Computed values

Q: What does r²SCAN+rVV10 give for the band of the Si-O stretch of OH bonded to Si (mixed with the motion of the slab's own bonds; the higher in wavenumber of 2 such; one mode per cell) at the reacting site after the step O-H* + HfCp(NMe2)3 → O-Hf(C5H5)(NMe2)2* + HNMe2 on SiO$_2$(101) (α-cristobalite, 4.9 single silanols/nm²) (1.6 nm² cell) (remark: not checked against measurements; the product may have lower forms)?
A: The surface-normal component of the infrared intensity per cell is 87 km/mol.